According to HSE06 on r2SCAN geometries, a Zn atom (bonded to 4 O; 2.45 Å from the defect) at interstitial H (charge -1; as a hydroxyl; nearest metals Ga at 2.3 Å, Ga at 2.3 Å, Zn at 2.4 Å, Zn at 2.5 Å and In at 3.2 Å) in amorphous InGaZnO4 quenched at 270 K/ps (remark: such values missed their lab check; a learned potential made the glass; metals trap two of the electrons, and in HSE06 such forms are almost never as stable as charge +1; includes a lasting rearrangement of the glass) has a ⁶⁷Zn quadrupole coupling C_Q (eQV_zz/h) of 42.8 MHz.